DFT results

monoclinic Ti<sub>5</sub>O<sub>2</sub> (C2/c, monoclinic); r2SCAN meta-GGA; ΔH<sub>f</sub>: -1.71 eV per atom
tetragonal Sc<sub>6</sub>Ni<sub>3</sub>Zn<sub>2</sub> (I4/mmm, tetragonal); r2SCAN meta-GGA; crystal density: 4.99 g/cm³; E<sub>compound</sub> − E<sub>competing</sub> phases: 19 meV/atom; energy of cohesion: 4.13 eV per atom; total DOS at the Fermi energy: 0.69 per eV per atom
monoclinic Na<sub>3</sub>LiNiSn<sub>4</sub>O<sub>12</sub> (P2/m, monoclinic); r2SCAN meta-GGA; calculated E<sub>gap</sub>: 1.40 eV
tetragonal Sr<sub>4</sub>LaBiSe<sub>4</sub> (I4/m, tetragonal); r2SCAN meta-GGA; crystal density: 5.20 g/cm³; E<sub>compound</sub> − E<sub>competing</sub> phases: 54 meV/atom; energy of cohesion: 4.46 eV per atom
sylvanite (AgAuTe<sub>4</sub>); r2SCAN+rVV10; ΔH<sub>f</sub>: -0.08 eV per atom
Bi2Te3 (R-3m); G0W0 with spin-orbit coupling; calculated E<sub>gap</sub>: 0.32 eV [experiment: band gap 0.13 eV (298 K)]
TaNb3Fe4Ru4Al4 (P-43m), temperature: 300, doping: 20; r2SCAN with spin-orbit coupling; electron conductivity effective mass m*<sub>c</sub> (n = 10²⁰ cm⁻³, T = 300 K): 0.36 mₑ; power factor S²σ at optimal electron doping at room temperature for a relaxation time of 10 fs: 4.1 μW/(cm K²); maximum n-type power factor along the best axis at room temperature (τ = 10 fs): 4.1 μW/(cm K²); hole conductivity effective mass m*<sub>c</sub> (p = 10²⁰ cm⁻³, T = 300 K): 0.57 mₑ; maximum p-type power factor at room temperature (τ = 10 fs): 13.9 μW/(cm K²); maximum p-type power factor along the best axis at room temperature (τ = 10 fs): 13.9 μW/(cm K²)
monoclinic MoCrAl<sub>3</sub>Si (C2, monoclinic); r2SCAN meta-GGA; ΔH<sub>f</sub>: -0.21 eV per atom
tetragonal BaLaScOsSiO<sub>3</sub>(0 0 1) slab (P4/nmm, tetragonal); r2SCAN meta-GGA; surface energy per unit area: 0.60 J/m2
tetragonal SrCu<sub>2</sub>Ga<sub>2</sub> (I4/mmm, tetragonal); r2SCAN meta-GGA; average volume per atom: 19.0 Å3/atom
monoclinic K<sub>2</sub>TlIn<sub>9</sub>Ga<sub>6</sub>O<sub>24</sub> (C2/m, monoclinic); r2SCAN meta-GGA; calculated E<sub>gap</sub>: 1.75 eV
rhombohedral Ba<sub>5</sub>Ir<sub>2</sub>O<sub>12</sub> (R-3m, rhombohedral); r2SCAN meta-GGA; ΔH<sub>f</sub>: -2.01 eV per atom
layered perovskite Ca<sub>3</sub>Ti<sub>2</sub>O<sub>7</sub>; r2SCAN meta-GGA; G-modulus: 79 GPa; Young's modulus: 202 GPa
rhombohedral SnGeSe<sub>2</sub> (R3m, rhombohedral); HSE06 hybrid DFT; calculated E<sub>g</sub>^dir: 0.44 eV; calculated band-gap energy (incl. SOC): 0.39 eV
tetragonal Ag<sub>3</sub>SiO<sub>4</sub> (P4/nmm, tetragonal); r2SCAN meta-GGA; G-modulus: 15 GPa; Young's modulus: 42 GPa
hexagonal magnesium sulphide (MgS) (P6<sub>3</sub>/mmc, hexagonal); r2SCAN meta-GGA; ΔH<sub>f</sub>: -1.55 eV per atom [experiment: MgS (Fm-3m): formation enthalpy -346 kJ/mol, or -1.79 eV/atom (298.15 K)]
tetragonal WSiO<sub>5</sub>(0 0 1) slab (P4/n, tetragonal); r2SCAN meta-GGA; surface energy per unit area: 0.29 J/m2
trigonal Li<sub>3</sub>AgAu<sub>2</sub>Ga<sub>6</sub>O<sub>12</sub> (P-31m, trigonal); r2SCAN meta-GGA; crystal density: 7.55 g/cm³; E<sub>compound</sub> − E<sub>competing</sub> phases: 28 meV/atom; energy of cohesion: 4.51 eV per atom
tetragonal MgZnTe<sub>2</sub> (I-42d, tetragonal); HSE06+D3; calculated E<sub>gap</sub>: 2.96 eV
TlPr23As8O48 (P1), (1-11) surface; r2SCAN meta-GGA; surface energy per unit area: 0.74 J/m2
cubic ScBe<sub>2</sub> (Fd-3m, cubic); r2SCAN meta-GGA; net spin moment: 0.00 μB per atom
PtCu2Au5 (P4/mmm); r2SCAN meta-GGA; ΔH<sub>f</sub>: -0.04 eV per atom
YAgGe2Se4 (Fmm2); r2SCAN meta-GGA; crystal density: 5.75 g/cm³; E<sub>compound</sub> − E<sub>competing</sub> phases: 68 meV/atom; energy of cohesion: 3.88 eV per atom
tetragonal SrTh<sub>13</sub>RuS<sub>13</sub> (P4/mmm, tetragonal); r2SCAN+rVV10; average volume per atom: 23.5 Å3/atom
monoclinic Pt<sub>2</sub>GaGe (P2<sub>1</sub>/c, monoclinic); r2SCAN meta-GGA; calculated E<sub>gap</sub>: 0.00 eV
monoclinic Fe<sub>2</sub>O(NO<sub>3</sub>)<sub>4</sub>(1 0 0) slab (C2, monoclinic); r2SCAN+U+rVV10; surface energy per unit area: 0.18 J/m2
orthorhombic Ta<sub>5</sub>Nb<sub>4</sub>Mo<sub>3</sub>B<sub>4</sub>C<sub>8</sub> (Amm2, orthorhombic); r2SCAN meta-GGA; ΔH<sub>f</sub>: -0.67 eV per atom
K3ScBr6 (P21/c); r2SCAN+rVV10; crystal density: 3.23 g/cm³; E<sub>compound</sub> − E<sub>competing</sub> phases: 12 meV/atom; energy of cohesion: 3.58 eV per atom
Co24TaSe50 (C2/m); r2SCAN+rVV10; compression modulus: 63 GPa
VNiPt2 (I4/mmm); r2SCAN meta-GGA; maximum local moment m<sub>max</sub>: 1.26 μ_B; magnetisation μ<sub>0M</sub>: 0.00 T; spin polarization ratio at the Fermi energy (absolute value): 0.00 %; energy of the lowest non-ferromagnetic order relative to the ferromagnetic state: -15 meV per magnetic atom
hexagonal Tc<sub>4</sub>Pd<sub>3</sub>Zn (P-6m2, hexagonal); r2SCAN meta-GGA; calculated E<sub>gap</sub>: 0.00 eV
SmPt₄In (F-43m), (211) face; r2SCAN meta-GGA; surface energy per unit area: 1.42 J/m2